* PbCaNa2Cl8 [No. 10]: r²SCAN+rVV10 electron effective mass along an axis tilted 2 degrees from [101] 0.85 m0, electron effective mass m_e* along the b direction 1.4 m0, effective electron mass m*_e (∥ [10−1]) 2.0 m0
* Hf4SiAs [P4/mcc]: r²SCAN mean atoms-in-molecules (AIM) basin volume for Hf 17.8 Å³, mean atoms-in-molecules (AIM) basin volume for Si 20.5 Å³, mean atoms-in-molecules (AIM) basin volume for As 20.9 Å³